We ran DFT (r2SCAN) on a sheet of NbCoTe2 [P21/c, no. 14] (1 layer) (remark: doubtful: it includes the strain energy of another functional's geometry) and found that its formation energy is -0.34 eV/atom.